Calculated properties

Calculations on the reaction H2S(g) → SH* + H* (dissociative adsorption; SH goes to the Si adatom and H to the Si rest atom) at an adatom and the nearest rest atom (bare Si and bare Si) on 2×2 adatom structure of clean Si(111) (1.54 nm² cell) with r2SCAN+rVV10 yield a d_S-Si (new bond, final state) of 2.15 Å and a d_H-Si (new bond, final state) of 1.49 Å.
Calculations on a surface Cl atom (bonded to Ge, and to Al of the adsorbate; 0.1 Å above the adsorbate-free surface's top heavy atom) beside reacted AlMe2Cl (split into CH3AlCl2 (with Cl from the slab, on Cl) and CH3 (on Si)) on Si₀.₅Ge₀.₅(100)-(2×1) slab whose dimer atoms each carry one Cl (coverage 0.82 per nm²) with PBEsol ΔSCF on r2SCAN+rVV10 geometries (remark: its lab check passed, but had no case like this; one random arrangement of the alloy; other products may be lower) yield a Cl 2p3/2 core ionization energy (relative to the vacuum level of the surface with no adsorbate, calibrated using one experimental peak) of 204.96 eV.
Calculations on Pd on Al's site in wurtzite AlN (P63mc) (charge 0, spin 3/2, about C3v symmetry, nucleus: Al with 4 N at 1.87 to 1.90 Å, 3.11 Å from the atom with the most spin, mean of 3 alike) with PBEsol on HSE06 geometries (remark: the isotropic part lacks core polarization) yield an isotropic ²⁷Al HFCC of 0.26 MHz and a ²⁷Al anisotropic hyperfine constant b (A∥ = a + 2b) of 0.50 MHz.
Calculations on a nearest-neighbor Mg_Si–Mg_Si pair in 4H-SiC (4H polytype, charge 0, spin 2, on the hexagonal site of Si and the quasi-cubic site of Si, about C1 symmetry, nucleus: C with 3 Si at 1.84 to 1.85 Å and 1 Mg at 2.11 Å, 3.25 Å from the atom with the most spin) with PBEsol on HSE06 geometries (remark: a state with opposed spins is lower; the ground state is unsure) yield an A_iso(¹³C) of 5.84 MHz, an axial component b of the carbon-13 hyperfine tensor (A∥ = a + 2b) of 4.50 MHz and a N↑ − N↓ in the atom's Voronoi cell of 0.223 electrons.
Calculations on the band of the symmetric N-H stretch of NH2 bonded to Hf (one mode per cell) at the reacting site after the step O-HfI3* + NH3 → O-HfI2(NH2)* + HI (earlier: HfI4 binds at O-H and loses I as HI) on α-cristobalite SiO₂(101) with a single-silanol density of 4.9 nm⁻² (1.6 nm² cell) with r2SCAN+rVV10 (remark: such values missed their lab check in r2SCAN+rVV10; the product may have lower forms) yield a harmonic frequency ω of 3475 cm^-1, an anharmonic frequency (Morse estimate) of 3318 cm^-1 and a harmonic frequency with H replaced by D of 2513 cm^-1.
With r2SCAN with half a core hole, we obtain for an O atom (neighbours Ga at 1.80 Å (which has 4 O), Zn at 1.88 Å (4 O), Zn at 1.93 Å (5 O)) in amorphous gallium zinc oxide with an atomic Ga:Zn ratio of 1:2 (defect-free, quenched sample 2, 1 eV broadening, energy scale calibrated to ZnO's measured peak) (remark: not checked against measurements; a learned potential made the glass) an absorption cross-section at the only O K-edge peak of 1.28 Mb.
With LAK on r2SCAN geometries, we obtain for a Ga atom (bonded to 4 O; 3.30 Å from the defect) at interstitial H (charge -1; as H on metal; nearest metals Ga at 1.7 Å, In at 2.1 Å, In at 2.1 Å, In at 2.9 Å and Ga at 3.2 Å) in a-In–Ga–Zn–O with cation ratio In:Ga:Zn = 3:2:1 (remark: such values missed their lab check; a learned potential made the glass; usually not the lowest form at this charge) a ⁷¹Ga quadrupolar coupling constant C_Q of 18.0 MHz.
Calculations on Li/In co-doped zinc-blende ZnO (16.7% Li and 16.7% In, as fractions of cation sites) (stress-free, one quasi-random Zn32Li8In8O48 cell) with r2SCAN+rVV10 yield a V per cation of 24.04 Å^3.
Calculations on B on Si's site with added H near the interface of nitrided SiO2 on the polar faces of 4H-SiC (3.7 Å into the 4H-SiC from interface 1, the Si face, (0001), of 4H-SiC against nitrided SiO2) with TASK (remark: one site in one model; shallow levels aren't counted) yield a charge state stable throughout the bandgap of 4H-SiC of 0.00 e.
With r2SCAN ΔSCF on r2SCAN+rVV10 geometries, we obtain for a surface N atom (bonded to 2 H and Hf, and to C of the adsorbate; 0.7 Å above the adsorbate-free surface's top heavy atom) beside intact adsorbed hexafluoroacetylacetone (enol) on monoclinic HfO₂(001) after amination, with bridge-bonded NH₂ at 3.8 nm⁻² and bridge-bonded OH at 3.8 nm⁻² (coverage 0.95 per nm²) (remark: its lab check passed, but had no case like this; the surface is metastable, as it has a lower form; at best metastable, as a reacted form is lower; a bond of the surface opens) a N 1s core ionization energy (relative to the vacuum level of the surface with no adsorbate, calibrated using one experimental peak) of 404.24 eV.
With harmonic transition-state theory on r2SCAN+rVV10//rev-vdW-DF2, we obtain for NH₃* + O* → NH₂* + OH* on Mo/Si-terminated tetragonal MoSi₂(110) (remark: the same calculation in rev-vdW-DF2 missed its lab check on barriers) a log₁₀(k_1/s⁻¹), forward step, per site with θ = 1 for each adsorbed reactant, T = 200 °C of 1.7, a log₁₀(k_1/s⁻¹), forward step, per site with θ = 1 for each adsorbed reactant, T = 300 °C of 3.4, a log₁₀(k_1/s⁻¹), forward step, per site with θ = 1 for each adsorbed reactant, T = 400 °C of 4.6 and a log10 of the reverse rate coefficient in s⁻¹ per surface site at 300 °C, for unit coverages of the reacting species of 8.7.
With hybrid DFT (HSE06), we obtain for interstitial P in BN (F-43m) (in the lowest form on its migration path) (remark: a rival form or path lies close; not checked against measurements) a charge-state +1 relaxation volume, Fermi level pinned to the valence band edge of 16.4 Å^3 and a relaxation volume for q = +1, E_F at the CBM of 17.0 Å^3.
Calculations on Sn-substituted InN (P63mc, In-site dopant fraction 6.25%, dopant concentration 2.0×10²¹ cm⁻³) (periodic array of neutral dopants, at the undoped r2SCAN lattice, no spin-orbit coupling) with HSE06 on r2SCAN geometries (remark: this method missed its lab check) yield a calculated host band gap change from the same number of free electrons alone (jellium countercharge, no dopant atoms) of -0.182 eV, an increase in the absorption threshold energy on adding the same number of electrons to the undoped host in jellium of 2.281 eV, an optical effective mass of the undoped host with the same number of electrons added in a jellium background of 0.514 m₀ and an unscreened plasma frequency of the undoped host with the same number of electrons in a jellium background of 2.32 eV.
With DFT (r2SCAN), we obtain for a Si dangling bond (backed by two Si and one O) near the interface of HfSiO4 on Si(001) (0.7 Å into the Si from interface 1, the upper (001) face of Si against HfSiO4, total charge +1, reaction: Si-H + H in a bond of the channel → bare Si + H2) (remark: one path at one site in one model; the reactants have a lower arrangement; only H's modes are counted; the same calculation in HSE06 missed its lab check) a ZPE(TS) − ZPE(initial state), H isotope of -0.092 eV, a ΔE_ZPE‡ (forward, D) of -0.065 eV, a ZPE correction to the reverse activation energy (H) of -0.019 eV, a zero-point vibrational energy correction to the reverse activation barrier, deuterium isotope of -0.013 eV, a ZPE correction to the reaction energy (H) of -0.073 eV and a reaction ZPE change, products minus reactants, with D of -0.052 eV.
Calculations on initially bare GaN(10-10), after adsorbing 4.1 HBr per nm² (0.99 nm² cell) with r2SCAN+rVV10 yield a q_Ga from Bader analysis before modification, averaged over surface Ga that will bond to 1 added Br of 1.55 e, a Q_Bader (mean, after modification) of surface Ga bonded to 1 added Br of 1.62 e, a starting mean length of the surviving Ga–N back bonds at surface Ga to which 1 added Br will be bonded of 1.867 Å and an avg. Ga-N back bond length, modified surface, intact bonds, surface Ga with 1 added Br of 1.941 Å.
Calculations on an ordered monolayer of the amine C12H27N (R-NH2 → RNH2*, R = dodecyl) on adsorbate-free W₂N(001) (tetragonal, β-Mo₂N prototype) (5.46 molecules per nm², 1 per cell) with optB88-vdW on rev-vdW-DF2 geometries (remark: not checked against measurements; noisy by about 0.05 eV) yield a work function of the bare surface of 4.24 eV.
With optB88-vdW//rev-vdW-DF2, we obtain for the conversion of adsorbed CHCHCCHCHCHO and adsorbed oxygen into adsorbed CHCHCCHCHCO and adsorbed OH on Rh(100) (remark: the same calculation in rev-vdW-DF2 missed its lab check) an activation barrier with respect to the separately adsorbed reactants of 1.11 eV.
With RPBE//rev-vdW-DF2, we obtain for SiICH₃_ad → CH₃_ad + SiI_ad on ZrSi₂(021) (Si-term., c < a < b) an activation energy from the adsorbed reactant of 1.38 eV.
With PBEsol on HSE06 geometries, we obtain for the Au_Ga defect in monoclinic Ga₂O₃ (charge +1, spin 1/2, on the Ga site with 6 O at a mean 2.00 Å, about C1 symmetry, nucleus: O with 3 Ga at 1.87 to 2.05 Å and 1 Au at 2.25 Å, 2.25 Å from the atom with the most spin) an isotropic ¹⁷O HFCC of -65.0 MHz, an A_dip(¹⁷O) (A∥ = A_iso + 2A_dip) of -31.3 MHz, a ¹⁷O quadrupole coupling constant of -1.92 MHz and a N↑ − N↓ in the atom's Voronoi cell of 0.196 electrons.
Calculations on C on O's site in monoclinic ZrO2 (P21/c) (on the O site with 3 Zr neighbours at a mean 2.09 Å, net spin 0 μB at charge +4 and 1 μB at charge +3) with hybrid DFT (HSE06) (remark: it has rearranged away from the named sites; the host also self-traps holes; such barriers missed their lab check, and real ones can be far lower) yield a ΔE_b for hole capture, q = +3 (classical, from potential energy curves along the configuration coordinate) of 0.38 eV and a Marcus barrier height for hole trapping at the defect with charge +3 of 0.37 eV.
Calculations on a nearest-neighbor Ga_Ti–Va_O pair in rutile TiO₂ (charge 0, spin 1/2, about C1 symmetry, nucleus: Ti with 6 O at 1.86 to 2.03 Å, 2.83 Å from the atom with the most spin) with DD-PBE0 on HSE06 geometries (remark: hardly checked against measurements for such a metal; the defect's images may have set the spin's place; much of the isotropic part may be the PAW potential's error; the orbital term is left out, and may be large) yield an A_iso(⁴⁷Ti) of 3.60 MHz.
Calculations on the reaction Nb-O + H2S → Nb-SH + H-O of one molecule with one Nb-O bond in amorphous phase of Nb₂O₅ (at one 1.86 Å bond picked as typical, with the attacked Nb bonded to 6 O, and the leaving O to 2 Nb at an angle of 145° to the bond) with r2SCAN+rVV10 (remark: a learned potential made the glass; the molecule splits at another bond first) yield a calculated product-state energy gap of the cell at the Gamma point of 2.24 eV.
With DFT (r2SCAN), we obtain for an extra Mo atom in borophosphosilicate glass with 3 B and 2 P per 14 Si (charge +1, mean over cells) (remark: the glass is a bond-switching model; an electronic state is unsure) a Bader atomic charge of Mo at the TS of the hop of 1.32 e, a total spin magnetic moment at the top of the migration barrier of 4 μB, a closest-atom distance from Mo in the transition-state configuration for migration of 1.96 Å and a transition-state strain energy of the glass matrix for migration of 4.63 eV.
Calculations on Ga on Al's site next to La on Al's site in alpha-Al2O3 (R-3c) (charge +2, spin 1, about C1 symmetry) with PBEsol on HSE06 geometries yield a total spin population on the Al atoms of -0.01 electrons, a total spin population on the Ga atoms of 0.00 electrons, a total spin population on the La atoms of 0.06 electrons and a total spin population on the O atoms of 1.95 electrons.
With HSE06 on r2SCAN geometries, we obtain for an O atom (bonded to 1 Ga and 3 Zn; 3.98 Å from the defect) at interstitial H (charge -1; as a hydroxyl; nearest metals Zn at 2.5 Å, Zn at 2.6 Å, Zn at 3.0 Å, Ga at 3.0 Å and Zn at 3.2 Å) in amorphous gallium zinc oxide with an atomic Ga:Zn ratio of 1:1 (remark: such values missed their lab check; a learned potential made the glass; metals trap two of the electrons) a C_Q (e²qQ/h) of ¹⁷O of 2.47 MHz.
With HSE06 (partly with r2SCAN force constants) + T-matrix and Boltzmann transport, we obtain for the Na_Ge defect in alpha-Ge (charge -3, Na relaxed off the site, like an interstitial beside a vacancy, no free-carrier scattering, 1e20 defects/cm³) (remark: the same calculation in r2SCAN missed its lab check on dopants that give free carriers; from a small supercell, whose images affect the defect strongly; rough, as an atom is too loosely held to be harmonic) a LTC at 300 K with the defect modelled solely by its mass difference ΔM of 59.1 W/m-K and a lattice thermal conductivity at 300 K with defect scattering from force-constant changes only of 25.7 W/m-K.
With harmonic transition-state theory on rev-vdW-DF2, we obtain for Ta(CH₃)₃Cl₂* dissociation into Ta(CH₂)(CH₃)₂Cl₂* and H* on Al-terminated Al₃Ta(110) with 17.9 preadsorbed Ta atoms per nm² (1.4 nm² cell) (remark: this method missed its lab check on clean surfaces' barriers; it may split as it lands; may be too fast, as any rise to the separated fragments isn't counted) a log10 k_f(200 °C) in s⁻¹ of 11.7, a log10 k_f(300 °C) in s⁻¹ of 12.0 and a log10 k_f(400 °C) in s⁻¹ of 12.2.
Calculations on Se on O's site in rutile GeO2 (P42/mnm) with hybrid DFT (HSE06) (remark: this charge state isn't settled) yield a d_min(Se–O), q = +4 of 1.75 Å, a distance of the Se atom from the lattice site, charge +4 of 1.24 Å, a d_min(Se–Ge), q = +1 of 2.21 Å, a distance of the Se atom from the lattice site, charge +1 of 0.29 Å, a d_min(Se–Ge), q = 0 of 2.19 Å and a distance of the Se atom from the lattice site, charge 0 of 0.48 Å.
Calculations on (Y, P)-codoped t-Hf₀.₅Zr₀.₅O₂ (P42/nmc) with dopants on 3.12% and 3.12% of cation sites, respectively (stress-free, one quasi-random Hf15Zr15YPO64 cell) with HSE06 on r2SCAN+rVV10 geometries (remark: the same calculation in r2SCAN+rVV10 missed its lab check) yield a ΔE relative to the polar Pca2_1 phase of -23.6 meV per formula unit.
Calculations on an ordered monolayer of the thiol C6H5F9S (R-SH → RS* + ½ H2, R = 1H,1H,2H,2H-perfluorohexyl) on bare Co(0001) (3.17 molecules per nm², 1 per cell) with optB88-vdW on rev-vdW-DF2 geometries (remark: this kind of calculation missed its lab check; such changes were mostly too negative; noisy by about 0.05 eV) yield a work-function modification Δϕ due to the coating of -0.66 eV.
Calculations on the elementary step Ir(CH₂CHCH₂)₃* → Ir(CH₂CHCH₂)₂(CH₂CCH₂)* + H* on H-covered Ir(211) with 5.5 preadsorbed H atoms per nm² (1.82 nm² cell) with harmonic transition-state theory on optB88-vdW//rev-vdW-DF2 (remark: the same calculation in rev-vdW-DF2 missed its lab check on clean surfaces' barriers; may be too fast, as any rise to the separated fragments isn't counted) yield a log10 k_f(200 °C) in s⁻¹ of 6.6, a log10 k_f(300 °C) in s⁻¹ of 7.6 and a log10 k_f(400 °C) in s⁻¹ of 8.3.
With hybrid DFT (HSE06), we obtain for an extra germanium atom in an interstitial position near the boundary between HfO₂/SiO₂ and the (001) face of Si₀.₇₅Ge₀.₂₅ strained to match silicon (0.9 Å into the Si0.75Ge0.25 from interface 4, the lower (001) face of Si0.75Ge0.25 against SiO2, bonded to 3 O at charge +2, bonded to 2 Si at charge -1) (remark: one site in one model; one charge is only metastable; its depth differs with its charge; this method missed its lab check; includes rebonding) a configuration-coordinate difference ΔQ between the +2 and 0 charge states of 35.0 amu^½ Å.